First-principles data

1. MgCd$_4$S$_3$Te$_2$ (Cm, no. 8): PET-OMAD-S (machine-learned potential) atomic volume 28.0 Å³ per atom